At the PBEsol+DMFT level, SrVZnF6 (P312) shows a largest local d moment surviving at long times in the paramagnet of 2.993 μ_B and a largest instantaneous d-electron local moment of 3.019 μ_B.
According to SOGGA, Tl2ZrCl4Br2 (C2/m) has a reciprocal of the direction-averaged inverse hole effective mass of 1.596 m_0.
According to r2SCAN meta-GGA, ceria (cerium(IV) oxide) (Fm-3m) (+1.5% equibiaxial strain in (111), other strain components zero) has an energy relative to the unstrained structure of 6.467 meV/atom and a mean in-plane stress (negative in compression) of 5.782 GPa.
According to SevenNet-0 (machine-learned potential), MgTi2Cr (P4/mmm) has a G_VRH of 41.48 GPa, a Young's modulus (Voigt–Reuss–Hill average) of 111.1 GPa, an elastic stiffness constant C11 of 213.4 GPa, an elastic stiffness constant C12 of 78.70 GPa, an elastic stiffness constant C13 of 88.38 GPa and an elastic stiffness constant C33 of 130.1 GPa.